Simulation summary

Formula & Space group & Case & Functional & Remark & Formation energy [eV] \\
\hline
NiPS3 & C2/m & neutral P vacancy, 30-atom cell, from the pure elements & PET-OMat-S (machine-learned potential) & doubtful: it includes the strain energy of another functional's geometry & 0.5 \\
skutterudite As$_3$Co & - & neutral As-on-Co antisite defect (As$_{Co}$), 32-atom supercell, Co-rich conditions & DFT-PBE & - & 3.6 \\
SnBiSbTe4 & R3m & neutral Bi vacancy, 28-atom cell, from the pure elements & rev-vdW-DF2 & - & 1.8 \\
rhombohedral Al$_2$NP & R3m & neutral Al vacancy (V$_{Al}$) (4-fold site), 28 atoms per supercell, pure elements as reference & MACE-MPA-0 (machine-learned potential) & - & 2.3 \\
tetragonal ordered Hf$_{0.25}$Zr$_{0.75}$O$_2$ & I-42m & neutral O interstitial (O$_{i}$), 24 atoms per supercell, pure elements as reference & MACE-MPA-0 (machine-learned potential) & - & 2.0 \\
tetragonal N$_3$Ti$_2$Zr & I4/mmm & neutral Zr vacancy (V$_{Zr}$), 30 atoms per supercell, pure elements as reference & DFT-PBEsol & - & 3.7 \\
rhombohedral ordered HgSe$_{0.25}$Te$_{0.75}$ & R3m & neutral Hg interstitial (Hg$_{i}$), 32 atoms per supercell, pure elements as reference & DFT (LDA) & - & 1.2 \\
rhombohedral CdIn$_2$Li$_4$Pd & R3m & neutral Cd vacancy (V$_{Cd}$), 32 atoms per supercell, pure elements as reference & DFT-PBE & - & 0.9 \\
monoclinic AlCu$_3$In$_2$O$_6$ & C2/m & neutral O vacancy (V$_{O}$) (next to 1 Al and 1 Cu), 36 atoms per supercell, pure elements as reference & r2SCAN+D3(BJ) & - & 4.4 \\
full-Heusler AlRu$_2$Ti & - & neutral Al vacancy (V$_{Al}$), 32 atoms per supercell, pure elements as reference & SCAN & doubtful: it includes the strain energy of another functional's geometry & 5.6 \\
cubic Nb$_3$Sb & Pm-3n & neutral Nb vacancy (V$_{Nb}$), 32-atom supercell, Nb-rich conditions & DFT-PBEsol & - & 2.7 \\
monoclinic Al$_3$As$_6$Ga$_2$In & Pm & neutral interstitial Cu (Cu$_{i}$), 24 atoms per supercell, pure elements as reference & DFT-PBEsol & doubtful & 1.6 \\
WMo3Te8 & Imm2 & neutral Te vacancy (site 4 of 4), 24-atom cell, from the pure elements & rVV10 & - & 2.7 \\
L12 Au$_3$Pd & Pm-3m & neutral Pd-on-Au antisite defect (Pd$_{Au}$), 32-atom supercell, Au-rich conditions & DFT-PBE & doubtful: it includes the strain energy of another functional's geometry & 0.1 \\
triclinic ordered In$_{0.75}$Ga$_{0.25}$As & P1 & neutral As-on-In antisite defect (As$_{In}$) (site 1 of 3), 32 atoms per supercell, pure elements as reference & DFT-PBEsol & doubtful & 1.5 \\
orthorhombic ordered Ge$_{0.25}$Si$_{0.75}$O$_2$ & Cmmm & neutral O vacancy (V$_{O}$) (site 1 of 3), 24 atoms per supercell, pure elements as reference & DFT-PBEsol & - & 5.0 \\